First-principles data

[r²SCAN] La₃N₂Br (P6₃/mmc): real part of the dielectric function at 633 nm = -0.61, dielectric loss factor ε″ at 633 nm wavelength = 2.4
[r²SCAN] IrMg₂Si₂ (C2/m): real part of the dielectric function at 633 nm = 4.2, dielectric loss factor ε″ at 633 nm wavelength = 16
[r²SCAN] Al₄Au₂Zr₃ (C2/m): real part of the dielectric function at 633 nm = 2.1, dielectric loss factor ε″ at 633 nm wavelength = 20
[r²SCAN] Zn₄Mg₃Sc (I4/mmm): real part of the dielectric function at 633 nm = -15, dielectric loss factor ε″ at 633 nm wavelength = 21
[r²SCAN] RhHf₃O (Cmcm): real part of the dielectric function at 633 nm = 0.11, dielectric loss factor ε″ at 633 nm wavelength = 17
[r²SCAN] La3Rh4Al7 (C2/m): real part of the dielectric function at 633 nm = -6.2, dielectric loss factor ε″ at 633 nm wavelength = 22
[r²SCAN] Zr3Fe (C2/m): real part of the dielectric function at 633 nm = -1.2, dielectric loss factor ε″ at 633 nm wavelength = 25
[r²SCAN] AuPt₆Mg₅ (Immm): real part of the dielectric function at 633 nm = -6.0, dielectric loss factor ε″ at 633 nm wavelength = 18
[r2SCAN+rVV10] Sn₂Fr₃Br₉ (P3̄m1): real part of the dielectric function at 633 nm = 2.9, dielectric loss factor ε″ at 633 nm wavelength = 0.45
[r²SCAN] PtNi₂Si (Fmmm): real part of the dielectric function at 633 nm = -4.6, dielectric loss factor ε″ at 633 nm wavelength = 29
[r²SCAN] In₂AgNa₃ (Fd3̄m): real part of the dielectric function at 633 nm = -11, dielectric loss factor ε″ at 633 nm wavelength = 13
[r²SCAN] ordered Sr₀.₅Ca₀.₅Si (Amm2): real part of the dielectric function at 633 nm = 12, dielectric loss factor ε″ at 633 nm wavelength = 7.2
[r²SCAN] GaY₄C₂S (P6̄m2): real part of the dielectric function at 633 nm = 4.2, dielectric loss factor ε″ at 633 nm wavelength = 11
[r²SCAN] AgPd₁₂Zr₃ (P4/mmm): real part of the dielectric function at 633 nm = 21, dielectric loss factor ε″ at 633 nm wavelength = 40
[r²SCAN] ZnNb₄C₂As (P6̄m2): real part of the dielectric function at 633 nm = 2.3, dielectric loss factor ε″ at 633 nm wavelength = 21
[r²SCAN] CaRu2Ga3 (P6/mmm): real part of the dielectric function at 633 nm = 1.7, dielectric loss factor ε″ at 633 nm wavelength = 11